crystal & symmetry & theory & calculated functional's gap in the rock-salt form [eV] \\
\hline
lithium astatide (LiAt) & F-43m & the relaxation of a second structure type (r²SCAN+rVV10) & 3.55 \\